Simulation summary

compound	symmetry	system	method	remark	result
Li3Fe5O8	P21/m	-	r²SCAN+U	-	shear modulus 76 GPa; tensile modulus 192 GPa
Cr2O2(TeO3)	P-1	start: r²SCAN	spin-polarised G₀W₀@r²SCAN (with PBEsol+U's spin-orbit coupling added)	-	QP gap Eg (G0W0/r2SCAN, with spin-orbit interaction) 2.35 eV; CBM spin splitting (G0W0+SOC, r²SCAN starting point) 0.00 eV; position of the lowest empty d state relative to the CBM from r²SCAN-based G₀W₀ with spin-orbit coupling 0.00 eV
Ca4GeI4	C2/m	(001) facet, slab: large	the study of adsorption in HSE06+D4 (starting from r²SCAN+rVV10's structures)	-	adsorption energy E_ads of CO calculated using HSE06 with the D4 dispersion correction -0.42 eV
La8Ac3Cr4ThN20	P4	-	DFT (r2SCAN)	-	net magnetization 0.00 μ_B/atom
Pd5AlTe	P4/mmm	(001) facet	DFT (r2SCAN)	-	work function φ 5.13 eV
ThOsAlH2	P63/mmc	(0001) facet	DFT (r2SCAN)	-	γ_surf 1.37 J/m2
CsAs2S3	Imm2	-	r²SCAN+rVV10	-	net magnetization 0.00 μ_B/atom
Zn3Mo2O9	P21/m	-	DFT (r2SCAN)	-	ΔEf -1.93 eV atom⁻¹
Pd6SiAs	Pmc21	He in an interstitial position (He_i)	MS2	-	change in total magnetic moment of the cell on adding one He atom 0.00 μB
Rb2Ti(IO3)6	R-3	-	DFT (r2SCAN)	-	bulk elastic modulus 28 GPa
K2CaOsO6	Fm-3m	-	DFT (r2SCAN)	-	net magnetization 0.00 μ_B/atom
Yb2TaN3	C2/c	-	hybrid DFT (HSE06)	-	calculated bandgap 1.20 eV
Fe3ZnC	Pm-3m	(111) facet	DFT (r2SCAN)	-	γ_surf 2.12 J/m2
Cs2TiGeO5	R3	-	DFT (r2SCAN)	-	calculated bandgap 4.44 eV
Dy3Sc2Ga3O12	Ia-3d	-	DD-r²SCANH	4f levels left out	calculated bandgap 6.64 eV
La2Pt2O7	Fd-3m	-	DFT (PBEsol)	-	ΔEf -1.99 eV atom⁻¹
BeZnSn2As4	I-4	-	hybrid DFT (HSE06)	-	calculated bandgap 1.15 eV
La3In2Al3O12	Ia-3d	-	DFT (r2SCAN)	-	net magnetization 0.00 μ_B/atom
PdSiTe	P213	-	DFT (r2SCAN)	-	ΔEf -0.25 eV atom⁻¹
Sc4Hf3O12	R3	ion: Cu, by: interstitial, directions: 1	HSE06 (on a learned potential's structures, which DFT didn't relax again where its forces were small, with any size correction from that potential's own relaxations, and in HSE06's lattice)	-	HSE06-calculated migration energy Em of Cu_i along the easiest route 1.47 eV
AlSbO4 (aluminum antimonate)	I41md	(100) facet	DFT (r2SCAN)	-	γ_surf 1.39 J/m2
RbYSn2O6	P21/c	-	r²SCAN+rVV10	-	net magnetization 0.00 μ_B/atom
NbTeBr	C2/m	-	r²SCAN+D4	-	E_exf 13.9 meV Å⁻²
BiP5	R3	-	hybrid DFT (HSE06)	-	calculated bandgap 1.86 eV